First-principles data

Task: estimate the r²SCAN+rVV10//rev-vdW-DF2 result for the reaction Ru(acac)2(CO)2* → Ru(acac)(CO)2* + acac* on Ru(0001) precovered with 5.7 NH per nm² (1.59 nm² cell, acac: acetylacetonate) (remark: the same calculation in rev-vdW-DF2 missed its lab check on clean surfaces' barriers; DFT didn't follow the whole path).
Answer: activation barrier from the adsorbed reactant 0.83 eV

Q: What does r²SCAN+rVV10//rev-vdW-DF2 give for the elementary step SiHF* + * → SiF* + H* on Ir(211) (remark: the same calculation in rev-vdW-DF2 missed its lab check; the saddle is mainly another motion than the bond's breaking)?
A: The activation barrier from the adsorbed reactant is 0.01 eV.

Task: estimate the r²SCAN+rVV10//rev-vdW-DF2 result for the elementary step CH3N(C)CH2* + * → CH3N(C)CH* + H* on W(110) (remark: the same calculation in rev-vdW-DF2 missed its lab check).
Answer: activation barrier from the adsorbed reactant 0.37 eV

Q: What does r²SCAN+rVV10//rev-vdW-DF2 give for the reaction TaCp(CO)4* → Ta(CO)4* + (Cp)* on Si-terminated TaSi2(10-12) (remark: the same calculation in rev-vdW-DF2 missed its lab check; the surface itself rearranges; DFT didn't follow the whole path)?
A: The activation barrier from the adsorbed reactant is 1.26 eV and the energy of the transition state relative to the gas-phase reactant is -0.13 eV.

Task: estimate the r²SCAN+rVV10//rev-vdW-DF2 result for the reaction cyclo[CCHCHCHCHCH]* → cyclo[CCCHCHCHCH]* + H* on Si-terminated hexagonal MoSi2(10-11) (remark: the same calculation in rev-vdW-DF2 missed its lab check).
Answer: activation barrier from the adsorbed reactant 0.96 eV

Task: estimate the optB88-vdW//rev-vdW-DF2 result for the reaction NH2* → NH* + H* on Si-terminated TiSi(210) (axes b < c < a) (remark: the same calculation in rev-vdW-DF2 missed its lab check).
Answer: activation barrier from the adsorbed reactant 0.89 eV

Task: estimate the optB88-vdW//rev-vdW-DF2 result for the dissociation of adsorbed CCCHCC to adsorbed CHCC and C2 on Sc/Si-terminated ScSi(010) (c < a < b setting) (remark: the same calculation in rev-vdW-DF2 missed its lab check).
Answer: activation barrier from the adsorbed reactant 1.20 eV

Q: What does r²SCAN+rVV10//rev-vdW-DF2 give for the reaction Al(C2H5)3* → Al(C2H5)2* + C2H5* on Al/Sc-terminated Al3Sc(111) precovered with 10.3 Sc per nm² (1.16 nm² cell) (remark: the same calculation in rev-vdW-DF2 missed its lab check on clean surfaces' barriers; the surface itself rearranges; the saddle has no imaginary mode on a rigid slab; the program warned about an electronic state)?
A: The activation barrier from the adsorbed reactant is 0.69 eV.

Task: estimate the RPBE//rev-vdW-DF2 result for the reaction Mo(CH2CHCH2)Cp(CO)* → MoCp(CO)* + CH2CHCH2* on Mo(111) (remark: further bonds break past the saddle).
Answer: activation barrier from the adsorbed reactant 0.41 eV

Task: estimate the rev-vdW-DF2 result for *HCHO → *CH2 + *O on C54-TiSi2(111) (Si-terminated) (remark: this method missed its lab check).
Answer: activation barrier from the adsorbed reactant 0.60 eV and energy of the transition state relative to the gas-phase reactant -0.94 eV

Q: What does r²SCAN+rVV10//rev-vdW-DF2 give for the elementary step CH3O* + * → CH3* + O* on CoSi2(111) with Si termination (remark: the same calculation in rev-vdW-DF2 missed its lab check)?
A: The activation barrier from the adsorbed reactant is 1.97 eV.

Task: estimate the optB88-vdW//rev-vdW-DF2 result for the conversion of adsorbed MoO2(NH2)Br to adsorbed MoO2(HBr)(NH) on Mo/N-terminated β-Mo2N(001) (remark: the same calculation in rev-vdW-DF2 missed its lab check; the program warned about an electronic state; only an estimate, as no saddle converged; the top lies below the separated reactants or products).
Answer: activation barrier from the adsorbed reactant 2.71 eV

Task: estimate the optB88-vdW//rev-vdW-DF2 result for C2H5* → CH3* + CH2* on Si-terminated NiSi2(111) (remark: the same calculation in rev-vdW-DF2 missed its lab check).
Answer: activation barrier from the adsorbed reactant 2.64 eV

Task: estimate the rev-vdW-DF2 result for Al(C2H5)F2(a) → Al(C2H5)F(a) + F(a) on NiAl(110)-Al/Ni (remark: this method missed its lab check; the top lies below the separated reactants or products).
Answer: activation barrier from the adsorbed reactant 0.69 eV and energy of the transition state relative to the gas-phase reactant -1.13 eV

Q: What does r²SCAN+rVV10//rev-vdW-DF2 give for the reaction RhCl2* → RhCl* + Cl* on Rh(211) precovered with 5.6 CO per nm² (1.07 nm² cell) (remark: the same calculation in rev-vdW-DF2 missed its lab check on clean surfaces' barriers; the slab's lower magnetic state isn't used)?
A: The activation barrier from the adsorbed reactant is 0.35 eV, the reverse activation barrier from the separately adsorbed products is 0.39 eV and the energy of the transition state less that on the clean surface, both relative to the gas is 0.77 eV.

Task: estimate the r²SCAN+rVV10//rev-vdW-DF2 result for the elementary step Al(N(CH3)3)(ads) → Al(ads) + N(CH3)3(ads) on the mixed Al/Rh-terminated RhAl(110) surface (remark: the same calculation in rev-vdW-DF2 missed its lab check).
Answer: activation barrier from the adsorbed reactant 1.30 eV

Task: estimate the optB88-vdW//rev-vdW-DF2 result for the elementary step CH3C(CH2)NC(CH3)NC(CH2)CH2* → CH2C(CH2)NC(CH3)NC(CH2)CH2* + H* on the Ni-terminated (100) surface of δ-Ni2Si (axes b < a < c) (remark: the same calculation in rev-vdW-DF2 missed its lab check).
Answer: activation barrier from the adsorbed reactant 0.82 eV

Q: What does r²SCAN+rVV10//rev-vdW-DF2 give for the loss of one Cl ligand (Al(Me-amd)Cl2* → Al(Me-amd)Cl* + Cl*) on the Al/Ir-terminated IrAl(110) slab (Me-amd: N,N'-dimethylacetamidinate) (remark: the same calculation in rev-vdW-DF2 missed its lab check)?
A: The activation barrier from the adsorbed reactant is 0.31 eV and the energy of the transition state relative to the gas-phase reactant is -2.06 eV.

Task: estimate the RPBE//rev-vdW-DF2 result for CH4* → CH3* + H* on Ru/Si-terminated RuSi(110) with the CsCl structure.
Answer: activation barrier from the adsorbed reactant 1.31 eV and energy of the transition state relative to the gas-phase reactant 1.39 eV

Task: estimate the optB88-vdW//rev-vdW-DF2 result for the reaction CH2CH* → CH2* + CH* on Ni/Si-terminated NiSi(010) (axes b < a < c) (remark: the same calculation in rev-vdW-DF2 missed its lab check; the surface itself rearranges; the barrier may be too low, as DFT didn't follow the whole path).
Answer: activation barrier from the adsorbed reactant 1.38 eV

Task: estimate the rev-vdW-DF2 result for N2H4(ads) → 2 NH2(ads) on TiN(100) with N/Ti termination (remark: this method missed its lab check).
Answer: activation barrier from the adsorbed reactant 0.41 eV and energy of the transition state relative to the gas-phase reactant -0.68 eV

Task: estimate the RPBE//rev-vdW-DF2 result for the elementary step SiCl2I2* + * → SiClI2* + Cl* on NbSi2(10-12) with Si termination (remark: only an estimate, as no saddle converged; the reactant is unbound in this method, so this means little).
Answer: activation barrier from the adsorbed reactant 0.29 eV

Task: estimate the rev-vdW-DF2 result for the elementary step *OH → *H + *O on the Si-terminated (110) surface of Mo5Si3 (remark: this method missed its lab check).
Answer: activation barrier from the adsorbed reactant 0.96 eV

Q: What does r²SCAN+rVV10//rev-vdW-DF2 give for the elementary step Si(CH3)2* + * → SiCH3* + CH3* on Ni(111) (remark: the same calculation in rev-vdW-DF2 missed its lab check)?
A: The activation barrier from the adsorbed reactant is 0.54 eV.

Task: estimate the RPBE//rev-vdW-DF2 result for scission of SiCl2I2* into SiCl2I* and I* on Si-terminated MnP-type RhSi(011) (cell axes ordered b < a < c) (remark: the reactant is unbound in this method, so this means little).
Answer: activation barrier from the adsorbed reactant 0.21 eV

Q: What does optB88-vdW//rev-vdW-DF2 give for the reaction W(CH3C(CH2)(CH3)N)((CH3)3CN)(N(CH3)2)2* → W((CH3)3CN)(N(CH3)2)2* + CH3C(CH2)(CH3)N* on Si-terminated tetragonal WSi2(112) (remark: the same calculation in rev-vdW-DF2 missed its lab check)?
A: The activation barrier from the adsorbed reactant is 1.51 eV.

Task: estimate the RPBE//rev-vdW-DF2 result for the reaction Al(CH3CH(CH2)CH3)2(iPr-amd)* → Al(CH3CH(CH2)CH3)(iPr-amd)* + CH3CH(CH2)CH3* on Al-terminated θ-CuAl2(001) (iPr-amd: N,N'-diisopropylacetamidinate) (remark: the reactant is unbound in this method, so this means little).
Answer: activation barrier from the adsorbed reactant 1.16 eV

Q: What does RPBE//rev-vdW-DF2 give for the reaction Al(CH3CH(CH2)CH3)(N(CH3)2)* → Al(N(CH3)2)* + CH3CH(CH2)CH3* on Al-terminated γ-TiAl(110)?
A: The activation barrier from the adsorbed reactant is 0.84 eV.

Q: What does optB88-vdW//rev-vdW-DF2 give for the formation of Si(CH3)(OC(CH3)(CHC(CH3)(O)))* and CH3* from Si(CH3)2(OC(CH3)(CHC(CH3)(O)))* on the Co(0001) slab (remark: the same calculation in rev-vdW-DF2 missed its lab check)?
A: The activation barrier from the adsorbed reactant is 0.66 eV.

Q: What does RPBE//rev-vdW-DF2 give for the elementary step CH3C(N)NC(CH2)O* + * → CH3C(N)NCCH2* + O* on Cu(111)?
A: The activation barrier from the adsorbed reactant is 1.47 eV.